DFT results

β-Si3N4(0001) with 6.0 NH2 and 6.0 NH per nm², band of the Si-N stretch of NH2 bonded to Si (mixed with the motion of the slab's own bonds; 2 modes per cell) at the reacting site after the step N-H* + Ru(EtCp)(dmpd) → N-Ru(EtCp)* + Hdmpd (dmpd = 2,4-dimethylpentadienyl), 1.5 nm² cell / r²SCAN+rVV10 (remark: the product may have lower forms) / mean internuclear distance r of the bonds taking part in the stretch 1.716 Å / Cartesian harmonic force constant k coupling the two atoms along their bond 21.2 eV/Å² / participation of the named motion in the band 78 %
α-cristobalite SiO2(101) surface with 4.9 single silanol groups per nm², band of the antisymmetric C-H stretch of CH3 bonded to C (2 modes per cell) at the reacting site before the step O-Hf(NEtMe)(OH)2* + H2O → O-Hf(OH)3* + HNEtMe (earlier: Hf(NEtMe)4 binds at O-H and loses NEtMe as HNEtMe, then H2O replaces the grafted group's NEtMe with OH, releasing HNEtMe (twice)), 1.6 nm² per periodic cell / DFT-PBEsol (remark: not checked against measurements; rough, from few k-points) / IIR per cell (in-plane, x + y) 24 km/mol
amorphous oxide with a metal composition of In:Ga:Zn = 2:1:1, Zn atom (bonded to 4 O; to 5 O without the defect; 3.64 Å from the defect) at an O vacancy holding one H (charge -1; as H on metal; the missing O was bonded to 1 In, 1 Ga and 1 Zn; nearest metals Zn at 1.5 Å, Ga at 1.8 Å, In at 2.0 Å, Ga at 2.7 Å and Zn at 3.5 Å) / HSE06 on r²SCAN geometries (remark: such values missed their lab check; a learned potential made the glass; the structure isn't a minimum in HSE06; it may ionize in a larger cell; metals trap two of the electrons, and in HSE06 such forms are almost never as stable as charge +1) / QCC C_Q for Zn-67 -26.0 MHz
an O vacancy near the interface of orthorhombic Hf0.5Zr0.5O2(100) on amorphous Al2O3, 5.1 Å into the amorphous Al2O3 from interface 1, at a site bonded to 3 Al, Fermi level at the VBM of orthorhombic Hf0.5Zr0.5O2, against O2 molecules / DFT-HSE06 (remark: one site in one model; not checked against measurements) / E_f (q = +1) 2.33 eV / E_f (q = 0) 6.63 eV
H interstitial in amorphous In-Ga-Mg-O (In:Ga:Mg = 1:1:1), Fermi energy at EC, chemical potential set by ½H2 / DFT-HSE06 (remark: a learned potential made the glass; not checked against measurements; some of its traps are shallow in r2SCAN, and may ionise in a larger cell) / standard deviation of the site-dependent formation energy for the charge state q = -1 0.40 eV
reaction Mo(CH2CHCH2)Cp(CO)2* → Mo(CH2CHCH2)(CO)2* + (Cp)* on Mo(321) precovered with 10.8 O per nm², slab cell with a surface area of 1.67 nm² / harmonic transition-state theory on r²SCAN+rVV10//rev-vdW-DF2 (remark: the same calculation in rev-vdW-DF2 missed its lab check on clean surfaces' barriers; an adsorbed state may be short-lived; it may split as it lands; the barrier may be far too high, as the path may not begin at the reactant's lowest pose; the layer rearranges into a higher form than its reference, and a lower one may exist; the path may rise further; only an estimate, as no saddle converged; may be too fast, as any rise to the separated fragments isn't counted) / log10 of the forward rate constant in s⁻¹ at 200 °C 0.7 / log10 of the forward rate constant in s⁻¹ at 300 °C 2.1 / log10 of the forward rate constant in s⁻¹ at 400 °C 3.1
wurtzite BeO (P63mc, hexagonal), point defect Cd_Be / DFT-HSE06 (remark: the host's gap may be too narrow) / (0/1+) level relative to the valence band maximum 0.30 eV / (0/1+) level's depth below the conduction band minimum 9.27 eV
wurtzite AlN (P63mc, hexagonal), (v_N–Be_Al) defect complex, ground-state configuration in each charge state / DFT-r2SCAN (remark: not checked against measurements) / (0/1+) level relative to the valence band maximum 1.19 eV / linear pressure coefficient of ε(+1/0) − E_VBM -24 meV/GPa / rate of change with pressure of EC − ET for the (+1/0) level 66 meV/GPa